First-principles data

| compound | space group | functional | computed E_g^dir [eV] |
|---|---|---|---|
| In3Ga5N8 | P3m1 | OFR2 | 0.307 |